Computed values

hexagonal CeSn [P6₃/mmc], (10-10) surface, t_film = 11.3 Å
functional: DFT-PBEsol
γ_surf: 0.61 J m-2

rhombohedral AgCu₂Ni [R-3m], (11-20) surface, t_film = 5.2 Å
functional: DFT-HSE06
remark: doubtful: it includes the strain energy of another functional's geometry
γ_surf: 0.91 J m-2

BaLaPd2Sb2 [P-3m1], (11-20) surface, 4.6 Å film
functional: DFT-r2SCAN
⟨d_NN⟩: 2.769 Å
film thickness t from the outermost nuclear positions: 2.978 Å
minimum distance between any two atoms: 2.629 Å

Nb3WS8 [R-3m]
functional: rev-vdW-DF2
calculated bandgap: 0.00 eV

Sr5SnSe6 [C2/m], (010) surface, 19.6 Å film
functional: DFT-HSE06
calculated bandgap: 2.29 eV

La2ZnO4 [C2/m], S substituting for O (site 4 of 4), 6.25% S
functional: DFT-HSE06
mean distance between the dopant and the closest atom: 2.164 Å
volume change per atom: 2.504 %

cubic La₂O₃ [Ia-3]
functional: WC
calculated maximum gap around the Fermi energy: 3.486 eV
calculated HOMO-LUMO energy gap ΔE_HL: 3.486 eV
measured: La2O3 (C-form, Ia-3): optical gap 5.6 eV (film, onset of strong absorption, UV absorption edge)

RuPtNi2Al4 [P4mm]
functional: r2SCAN+rVV10
E_f: -0.78 eV atom⁻¹

Ti2RuCoSi2 [Pmn21], (010) surface, 12.2 Å film
functional: HISS
electronic DOS in a window of about ±0.2 eV centered on the Fermi energy: 0.400 states/eV per atom

KInSe [Cmcm]
functional: DFT-PBEsol
E_f: -0.78 eV atom⁻¹

Ag2PdF4 [P21/c], (010) surface, 8.7 Å film
functional: DFT-PBEsol
⟨d_NN⟩: 2.062 Å
film thickness t from the outermost nuclear positions: 8.062 Å
minimum distance between any two atoms: 1.961 Å

rhombohedral Au₃CsK₂Sb₂ [R-3m], Cs-site Ba (Ba_Cs), substituted fraction x = 1/4
functional: DFT-r2SCAN
remark: doubtful
ΔE_sub: -0.07 eV

LaTa2Ru3 [P4/mmm], (110) surface, 4.4 Å film
functional: DFT-r2SCAN
vacuum work function: 3.76 eV

Gd2GeO5 [P21/c], Rh substituting for Ge, 1 in 4
functional: DFT-PBEsol
total spin magnetic moment of the cell: 57 μB
largest atomic spin magnetic moment: 6.868 μB

monoclinic Bi₃CoMn₂S₆ [C2/m]
functional: DFT-PBEsol
energy relative to the composition-weighted average of MnBiS₂ and CoBiS₂ in their R-3m forms: 21.35 meV/atom
ν_H: 0.404
aggregate compressional wave velocity V_P: 3.970 km/s
aggregate shear-wave velocity V_S: 1.592 km/s
Θ_D (elastic): 198.8 K

monoclinic FeRbS₂ [C2/c], (001) surface, t_film = 9.5 Å
functional: DFT (LDA)
net spin moment: 0.50 μB/atom

FePt5 [P4/mmm], (110) surface, 3.9 Å film
functional: DFT-PBEsol
electronic DOS in a window of about ±0.2 eV centered on the Fermi energy: 1.539 states/eV per atom
spin polarization near the Fermi level: -2.71 %
largest atomic spin magnetic moment: 3.139 μB

tetragonal Pb₃Se₂SnTe₂ [P4mm]
functional: MS2
calculated HOMO-LUMO energy gap ΔE_HL: 0.147 eV

orthorhombic LaO₃Ti [Pnma], La-site Cd (Cd_La), 12.5% Cd-doped
functional: DFT-r2SCAN
electronic DOS in a window of about ±0.4 eV centered on the Fermi energy: 0.403 states/eV per atom

SrCa2Au3 [P4/mmm]
functional: DFT-HSE06
electronic DOS in a window of about ±0.2 eV centered on the Fermi energy: 0.601 states/eV per atom

orthorhombic LaSTe₂ [Cmcm]
functional: rVV10
electronic DOS in a window of about ±0.2 eV centered on the Fermi energy: 0.178 states/eV per atom
G_H: 24.62 GPa
E_VRH: 62.54 GPa
ν_H: 0.270

tetragonal BaMoO₄ [I4₁/amd], Mo-site W (W_Mo), substituted fraction x = 1/8
functional: DFT-HSE06
unit-cell parameter a: 8.034 Å
unit cell dimension c: 7.137 Å
average distance from the impurity site to the 4 nearest atoms: 1.773 Å
volume change per atom: 0.169 %

tetragonal Cu₄GeP₃Sr₂ [P-4m2], neutral vacant Cu site (Va_Cu) (site 2 of 3), relative to the pure elements, supercell of 40 atoms
functional: DFT-HSE06
remark: doubtful: it includes the strain energy of another functional's geometry
formation energy E_f: 1.22 eV

Ni [Fm-3m], (111) surface, 10.0 Å film
functional: DFT-PBEsol
⟨d_NN⟩: 2.431 Å
film thickness t from the outermost nuclear positions: 7.939 Å
minimum distance between any two atoms: 2.427 Å